Simulation summary

## titanium nickel germanide (TiNiGe) in P31m, neutral missing Ge atom (next to 3 Ni and 6 Ti), 27-atom cell, from the pure elements
AM05 results
remark: doubtful: it includes the strain energy of another functional's geometry
formation enthalpy: 3.82 eV

## Sn3Ge7Si2 in P3m1, neutral Ge antisite on the Sn site (next to 1 Ge and 3 Sn), 36-atom cell, from the pure elements
hybrid DFT (HSE06) results
remark: doubtful: it includes the strain energy of another functional's geometry
formation enthalpy: -0.44 eV

## Li-Zr-Ni-In compound LiZrNiIn in F-43m, neutral Ni antisite on the In site, 32-atom cell, from the pure elements
DFT-LDA results
remark: doubtful: it includes the strain energy of another functional's geometry
formation enthalpy: 3.05 eV

## barium gold germanide (Ba3Au2Ge4) in C2/m, neutral He at an interstitial site, 27-atom cell, from the pure elements
DFT (PBEsol) results
formation enthalpy: 0.72 eV